Calculated properties

Task: estimate the r²SCAN+rVV10 result for tetragonal (P42/nmc) ZrO2 with In on 6.25% of the cation sites and compensating vacancies on 1.56% of the O sites (clamped to the polar phase's (001) plane at 0% biaxial strain, in its own lowest orientation, one quasi-random Zr30In2O63 cell).
Answer: volume per cation site 33.94 Å³ and mean in-plane stress (positive if tensile) 1.5 GPa

Q: What does r²SCAN+rVV10 give for polar orthorhombic (Pca21) ZrO2 with Ti on 6.25% of the cation sites ((001) film at +1% biaxial strain, one quasi-random Zr30Ti2O64 cell, uniform polarization reversal through the tetragonal structure) (remark: the tetragonal structure is distorted)?
A: The volume per cation site (at the transition state) is 34.25 Å³ and the theoretical band gap (at the transition state) is 3.75 eV.

Task: estimate the r²SCAN+rVV10 result for polar orthorhombic (Pca21) ZrO2 with La on 3.12% of the cation sites and Nb on 3.12% of the cation sites (stress-free, Zr30LaNbO64 SQS supercell, one configuration).
Answer: volume per cation site 34.21 Å³ and mean polar displacement of the anions from their fluorite sites 0.285 Å

Task: estimate the r²SCAN+rVV10 result for calcium-doped ZrO2 in the polar Pca2_1 phase, Ca on 3.12% of cation sites with compensating V_O on 1.56% of O sites (ε_xx = ε_yy = 0% referred to the polar phase's (111) plane, this phase's own lowest-energy orientation, one SQS realization, Zr31CaO63).
Answer: volume per cation site 34.08 Å³ and mean in-plane stress (positive if tensile) 0.1 GPa

Q: What does r²SCAN+rVV10 give for Sr-doped antipolar orthorhombic Pbca ZrO2 with 3.12% Sr on the cation sites and 1.56% charge-compensating O vacancies on the O sites (ε_xx = ε_yy = +3% referred to the polar phase's (001) plane, this phase's own lowest-energy orientation, one SQS realization, Zr31SrO63)?
A: The volume per cation site is 34.94 Å³ and the mean in-plane stress (positive if tensile) is 9.3 GPa.

Task: estimate the r²SCAN+rVV10 result for In-doped rocksalt Al0.83Sc0.17N with 16.7% of the cation sites substituted (stress-free, Al32Sc8In8N48 SQS supercell, one configuration).
Answer: volume per cation site 19.12 Å³

Q: What does r²SCAN+rVV10 give for zinc and zirconium co-doped zinc blende GaN, 25 at.% Zn and 25 at.% Zr on the cation sublattice (stress-free, Ga24Zn12Zr12N48 SQS supercell, one configuration)?
A: The volume per cation site is 24.89 Å³.

Task: estimate the r²SCAN+rVV10 result for wurtzite GaN with Ca on 16.7% of the cation sites and Ge on 16.7% of the cation sites (stress-free, one quasi-random Ga32Ca8Ge8N48 cell, uniform polarization reversal through the layered hexagonal structure).
Answer: volume per cation site (at the transition state) 23.48 Å³, c/a ratio (at the transition state) 1.351 and theoretical band gap (at the transition state) 1.09 eV

Q: What does r²SCAN+rVV10 give for magnesium-doped HfO2 in the polar Pca2_1 phase, Mg on 3.12% of cation sites with compensating V_O on 1.56% of O sites ((111) film, equibiaxial strain -3%, one SQS realization, cell contents Hf31MgO63)?
A: The volume per cation site is 32.01 Å³, the mean polar displacement of the anions from their fluorite sites is 0.290 Å and the mean in-plane stress (positive if tensile) is -13.0 GPa.

Q: What does r²SCAN+rVV10 give for tetragonal (P42/nmc) Hf0.5Zr0.5O2 with Lu on 18.8% of the cation sites and compensating vacancies on 4.69% of the O sites (stress-free, one quasi-random Hf13Zr13Lu6O61 cell) (remark: nearer to cubic than to tetragonal)?
A: The volume per cation site is 33.38 Å³.

Task: estimate the r²SCAN+rVV10 result for antipolar orthorhombic (Pbca) Hf0.5Zr0.5O2 with Gd on 6.25% of the cation sites and compensating vacancies on 1.56% of the O sites (clamped to the polar phase's (001) plane at -3% biaxial strain, in its own lowest orientation, one quasi-random Hf15Zr15Gd2O63 cell).
Answer: volume per cation site 33.26 Å³ and mean in-plane stress (positive if tensile) -3.8 GPa

Q: What does r²SCAN+rVV10 give for HfO2 in the orthorhombic Pbcn structure with 6.25% Al on the cation sublattice and 1.56% charge-compensating vacancies on the O sublattice (ε_xx = ε_yy = -3% referred to the polar phase's (001) plane, this phase's own lowest-energy orientation, one SQS realization, Hf30Al2O63)?
A: The volume per cation site is 35.22 Å³ and the mean in-plane stress (positive if tensile) is -5.5 GPa.

Task: estimate the r²SCAN+rVV10 result for zinc blende Al0.75Sc0.25N doped with 16.7% Y on the cation sites (stress-free, Al28Sc12Y8N48 SQS supercell, one configuration).
Answer: volume per cation site 24.84 Å³

Q: What does r²SCAN+rVV10 give for calcium-doped Hf0.5Zr0.5O2 in the polar Pca2_1 phase, Ca on 3.12% of cation sites with compensating V_O on 1.56% of O sites ((001) film, equibiaxial strain -3%, one SQS realization, cell contents Zr16Hf15CaO63)?
A: The volume per cation site is 32.36 Å³, the mean polar displacement of the anions from their fluorite sites is 0.294 Å and the mean in-plane stress (positive if tensile) is -15.0 GPa.

Q: What does r²SCAN+rVV10 give for Cr-doped rocksalt AlN with 33.3% of the cation sites substituted (stress-free, Al32Cr16N48 SQS supercell, one configuration) (remark: an electronic state is unsure)?
A: The volume per cation site is 17.04 Å³ and the net spin moment of the cell (from a start with parallel spins) is 48 μB.

Task: estimate the r²SCAN+rVV10 result for Ga-doped layered hexagonal Al0.75Sc0.25N (16.7% of cation sites, layers held flat) (in-plane cell vectors of the wurtzite phase's (0001) plane scaled by +3% biaxial strain, one special quasi-random Al28Sc12Ga8N48 cell).
Answer: volume per cation site 21.12 Å³, c/a ratio 1.327 and mean in-plane stress (positive if tensile) -9.8 GPa